Simulation summary

1. SiO2 α-quartz (0001) with 9.7 Q2 silanols per nm², subsequently modified by adding 0.7 HF per nm², recoil ejection of SiF(OH) from the surface, center-of-mass impulse on SiF(OH) along the outward normal, with its Si atom 3.17 Å below the highest atom and 2 Si-O bonds to the substrate, cell area 1.44 nm², T = 0 K: r2SCAN mean Bader charge of the O bonded to it (before the kick) -1.62 e
2. reconstructed OH-terminated amorphous Al2O3 after substitution of OH by F at an areal density of 5.4 nm⁻², recoil ejection of AlF from the surface, outward normal recoil of the whole AlF group, 2 Al-O and 2 Al-F bonds to the surface, Al 1.39 Å below the highest atom, 1.11 nm² cell at 0 K: r2SCAN (remark: a learned potential made the glass) mean Bader charge of the O bonded to it (before the kick) -1.65 e
3. rearranged form of amorphous HfO2 with F, then modified (added HF: 1.7 per nm²), recoil ejection of HfF from the surface, kick along the outward normal to the group HfF as a whole, which has 4 Hf-F and 1 Hf-O bonds to the surface and whose Hf lies 1.84 Å below the highest atom, 1.19 nm² cell at 0 K: r2SCAN (remark: a learned potential made the glass) mean Bader charge of the O bonded to it (before the kick) -1.28 e